Calculated properties

When gaseous Si2H3 (name: disilenyl radical) is calculated with binary-encounter-Bethe (BEB) theory on G0W0 levels//ωB97X-D3(BJ) (remark: not checked against measurements), the total ionisation cross section σ_ion for 70 eV electrons is 9.18 Å², the total ionisation cross section σ_ion for 100 eV electrons is 8.24 Å², the total ionisation cross section σ_ion for 200 eV electrons is 5.84 Å², the total ionisation cross section σ_ion for 500 eV electrons is 3.14 Å² and the total ionisation cross section σ_ion for 1000 eV electrons is 1.83 Å². When gaseous Si(vinyl)4 (name: tetravinylsilane) is calculated with binary-encounter-Bethe (BEB) theory on G0W0 levels//ωB97X-D3(BJ) (remark: not checked against measurements), the total ionisation cross section σ_ion for 70 eV electrons is 24.6 Å², the total ionisation cross section σ_ion for 100 eV electrons is 23.6 Å², the total ionisation cross section σ_ion for 200 eV electrons is 18.3 Å², the total ionisation cross section σ_ion for 500 eV electrons is 10.5 Å² and the total ionisation cross section σ_ion for 1000 eV electrons is 6.33 Å².